Computed values

| formula | functional | In-H distance (new bond in the first product) [Å] | In-H Mayer bond order (new bond in the first product) | Hirshfeld charge on the In in the first product [e] | Si-F distance (new bond in the second product) [Å] | Si-F Mayer bond order (new bond in the second product) | Hirshfeld charge on the Si in the second product [e] |
|---|---|---|---|---|---|---|---|
| homogeneous gas reaction in which InF3 and SiH2Cl2 swap ligands to yield InHF2 and SiHCl2F | ωB97X-D3(BJ) | 1.68 | 0.96 | 0.80 | 1.59 | 1.15 | 0.43 |